Simulation summary

According to HSE, the (101) surface of La2SbO2 [I4/mmm] (7.7 Å film) (remark: doubtful: the cells may differ in a second way, such as a distortion that only some of them made, so their differences needn't come from the stated change) has a density of states within about 0.2 eV of the Fermi level of 0.203 states/eV per atom.
At the GGA-PBEsol level, the (001) NiAuSn<sub>4</sub> surface [P2<sub>1</sub>/c] (9.9 Å thick layer) shows a density of states within about 0.2 eV of the Fermi level of 0.497 states/eV per atom.
According to HISS, FeCoNi2 [P-3m1] has a density of states within about 0.2 eV of the Fermi level of 0.383 states/eV per atom and a spin polarisation near the Fermi level of -50.15 %.
According to GGA-PBEsol, BaPtZnIn [R3m] has a density of states within about 0.2 eV of the Fermi level of 0.508 states/eV per atom, a mean Fermi velocity of 4.652 10⁵ m/s, a shear modulus (Hill average) of 18.10 GPa, a Young's modulus (Hill average) of 49.02 GPa, an elastic constant C11 of 102.8 GPa and an elastic constant C12 of 56.84 GPa.
According to HSE, Ru<sub>2</sub>PtNiAl<sub>4</sub> [P4/mmm] has a density of states within about 0.2 eV of the Fermi level of 0.196 states/eV per atom.
At the HSE level, the (010) surface of Zr3B4 [Immm] (8.8 Å film) shows a density of states within about 0.2 eV of the Fermi level of 0.338 states/eV per atom.
At the HSE level, the (11-20) surface of BaMgAuAg [R3m] (9.5 Å film) shows a density of states within about 0.2 eV of the Fermi level of 0.448 states/eV per atom.
According to HSE, a (101) thin film of RhAuIn<sub>4</sub> (roughly 7 Å in thickness, a {111} face of the cubic parent, outermost indium substituted with gallium) (remark: doubtful) has a density of states within about 0.2 eV of the Fermi level of 0.519 states/eV per atom.
At the r²SCAN level, the (110) LaY<sub>4</sub>Al<sub>5</sub> surface [P4/mmm] (10.2 Å thick layer) shows a density of states within about 0.2 eV of the Fermi level of 0.499 states/eV per atom.
At the optB86b-vdW level, the (10-11) PdAg<sub>3</sub> surface [P6<sub>3</sub>/mmc] (10.1 Å thick layer) shows a density of states within about 0.2 eV of the Fermi level of 0.265 states/eV per atom.
At the optB88-vdW level, the (11-20) RuCu<sub>2</sub>Al<sub>6</sub> surface [P-3m1] (8.1 Å thick layer) shows a density of states within about 0.2 eV of the Fermi level of 0.458 states/eV per atom.
According to r2SCAN+SOC, Zr<sub>2</sub>AuAg [I4/mmm] has a density of states within about 0.2 eV of the Fermi level of 0.999 states/eV per atom and a mean Fermi velocity of 4.943 10⁵ m/s.
At the HSE level, the (100) CaZn<sub>3</sub>Ge<sub>2</sub> surface [C2/m] (14.4 Å thick layer) shows a density of states within about 0.2 eV of the Fermi level of 0.272 states/eV per atom.
At the r²SCAN level, the (001) Ti<sub>5</sub>In<sub>6</sub> surface [Immm] (13.2 Å thick layer) shows a density of states within about 0.2 eV of the Fermi level of 0.992 states/eV per atom.
According to DFT-LDA, YRuRhSn [F-43m] has a density of states within about 0.2 eV of the Fermi level of 0.155 states/eV per atom and a mean Fermi velocity of 4.174 10⁵ m/s.
At the rev-vdW-DF2 level, ZrNbCGe [P-3m1] shows a density of states within about 0.2 eV of the Fermi level of 0.379 states/eV per atom.
At the GGA-PBEsol level, AgCu<sub>3</sub> [Imma] shows a density of states within about 0.2 eV of the Fermi level of 0.287 states/eV per atom, a shear modulus (Hill average) of 47.26 GPa, a Young's modulus (Hill average) of 128.4 GPa, a Poisson's ratio (Hill average) of 0.358, a longitudinal speed of sound in a polycrystal of 4.686 km/s and a transverse speed of sound in a polycrystal of 2.202 km/s.
At the mTASK level, V2MoFe [Fm-3m] shows a density of states within about 0.2 eV of the Fermi level of 0.327 states/eV per atom.
According to HISS, YCuP [P-6m2] has a density of states within about 0.2 eV of the Fermi level of 0.351 states/eV per atom and a mean Fermi velocity of 5.560 10⁵ m/s.
At the N12 level, LaPd<sub>7</sub>As<sub>2</sub> [I4/mmm] shows a density of states within about 0.2 eV of the Fermi level of 0.452 states/eV per atom.
At the GGA-PBEsol level, a (001) thin film of Au<sub>3</sub>Ag<sub>4</sub> (ca. 12 Å thick, outermost silver exchanged for palladium) shows a density of states within about 0.2 eV of the Fermi level of 0.344 states/eV per atom.
According to N12, the (101) surface of CaNi2Cu4 [I4/mmm] (11.3 Å film) has a density of states within about 0.2 eV of the Fermi level of 0.473 states/eV per atom.
According to GGA-PBEsol, the (10-10) C14 Laves phase KNa<sub>2</sub> surface (6.3 Å thick layer) has a density of states within about 0.2 eV of the Fermi level of 0.630 states/eV per atom.
According to HSE, the (001) surface of Ag3Al [C2/c] (9.4 Å film) (remark: doubtful) has a density of states within about 0.2 eV of the Fermi level of 0.260 states/eV per atom.
At the GGA-PBEsol level, the (001) surface of BaNiSn [P213] (13.7 Å film) (remark: doubtful: this method may have relaxed the cell to another structure than the given one) shows a density of states within about 0.2 eV of the Fermi level of 0.568 states/eV per atom.
According to GGA-PBEsol, the (11-20) ordered Hf<sub>0.5</sub>Ti<sub>0.5</sub>Ni surface [R-3m] (4.1 Å thick layer) has a density of states within about 0.2 eV of the Fermi level of 1.182 states/eV per atom.
According to r²SCAN, the (101) CaY<sub>2</sub>O<sub>2</sub> surface [I4/mmm] (11.3 Å thick layer) (remark: doubtful) has a density of states within about 0.2 eV of the Fermi level of 0.679 states/eV per atom.
According to WC, SrVCoP<sub>2</sub> [I-4m2] has a density of states within about 0.2 eV of the Fermi level of 0.826 states/eV per atom, a spin polarisation near the Fermi level of 28.11 % and a largest spin moment on one atom of 0.578 μB.
According to GGA-PBEsol, the (11-20) PtSbSe surface [P3m1] (11.7 Å thick layer) has a density of states within about 0.2 eV of the Fermi level of 0.294 states/eV per atom.
According to GGA-PBEsol, the (001) surface of Mg2Y6C [C2/m] (22.7 Å film) has a density of states within about 0.2 eV of the Fermi level of 1.299 states/eV per atom.
At the r2SCAN+SOC level, the (11-20) surface of Pt2PdGe4 [R-3m] (9.9 Å film) shows a density of states within about 0.2 eV of the Fermi level of 0.400 states/eV per atom.
According to HSE, a (100) thin film of SrScIn (~7 Å thick, indexed on the ordered crystal's axes, outermost In replaced by Sn) has a density of states within about 0.2 eV of the Fermi level of 0.791 states/eV per atom.